[r²SCAN+rVV10] Ir4SnBi12 (Im-3): imaginary part of the interband dielectric function at 0.5 eV = 33, imaginary part of the interband dielectric function at 0.75 eV = 30, imaginary part of the interband dielectric function at 1 eV = 31, imaginary part of the interband dielectric function at 1.25 eV = 32, imaginary part of the interband dielectric function at 1.5 eV = 39, imaginary part of the interband dielectric function at 2 eV = 30
[r²SCAN+rVV10] Ti2TaS6 (P-31m): imaginary part of the interband dielectric function at 3 eV = 3.9, imaginary part of the interband dielectric function at 5 eV = 9.0
[r²SCAN] Ba3Pt2Zn2 (Immm): imaginary part of the interband dielectric function at 3 eV = 7.7, imaginary part of the interband dielectric function at 5 eV = 3.1
[r²SCAN+rVV10] Ga4BiAs3 (P-43m): imaginary part of the interband dielectric function at 3 eV = 12, imaginary part of the interband dielectric function at 5 eV = 12
[r²SCAN] Tm2Cu2In (P4/mbm): imaginary part of the interband dielectric function at 0.5 eV = 53, imaginary part of the interband dielectric function at 0.75 eV = 30, imaginary part of the interband dielectric function at 1 eV = 32, imaginary part of the interband dielectric function at 1.25 eV = 29, imaginary part of the interband dielectric function at 1.5 eV = 20, imaginary part of the interband dielectric function at 2 eV = 15
[r²SCAN] Ta3Al (Pm-3n): imaginary part of the interband dielectric function at 0.5 eV = 83, imaginary part of the interband dielectric function at 0.75 eV = 44, imaginary part of the interband dielectric function at 1 eV = 19, imaginary part of the interband dielectric function at 1.25 eV = 25, imaginary part of the interband dielectric function at 1.5 eV = 28, imaginary part of the interband dielectric function at 2 eV = 29
[r²SCAN] SrAu6Ge (R-3m): imaginary part of the interband dielectric function at 3 eV = 9.6, imaginary part of the interband dielectric function at 5 eV = 4.7
[r²SCAN] lutetium monosilicide (Cmcm): imaginary part of the interband dielectric function at 3 eV = 16, imaginary part of the interband dielectric function at 5 eV = 10
[r²SCAN] Sr2Pd5Pt5 (Pmmm): imaginary part of the interband dielectric function at 0.5 eV = 77, imaginary part of the interband dielectric function at 0.75 eV = 35, imaginary part of the interband dielectric function at 1 eV = 40, imaginary part of the interband dielectric function at 1.25 eV = 36, imaginary part of the interband dielectric function at 1.5 eV = 30, imaginary part of the interband dielectric function at 2 eV = 20
[r²SCAN] CaYIr2Ge4 (Immm): imaginary part of the interband dielectric function at 3 eV = 11, imaginary part of the interband dielectric function at 5 eV = 9.9
[r²SCAN] Pt5Cu6Zn (Immm): imaginary part of the interband dielectric function at 0.5 eV = 86, imaginary part of the interband dielectric function at 0.75 eV = 39, imaginary part of the interband dielectric function at 1 eV = 34, imaginary part of the interband dielectric function at 1.25 eV = 29, imaginary part of the interband dielectric function at 1.5 eV = 26, imaginary part of the interband dielectric function at 2 eV = 21
[r²SCAN] Ca2Ni3PdSb4 (P-4m2): imaginary part of the interband dielectric function at 3 eV = 9.3, imaginary part of the interband dielectric function at 5 eV = 7.8